Computed values

formula  space group  theory  remark  maximum zone-center phonon frequency (no LO-TO splitting) [cm⁻¹]
Rh2CaO4  Pnma  r2SCAN0  without LO-TO splitting  734
In10SnS14  Pm  r²SCAN  without LO-TO splitting  332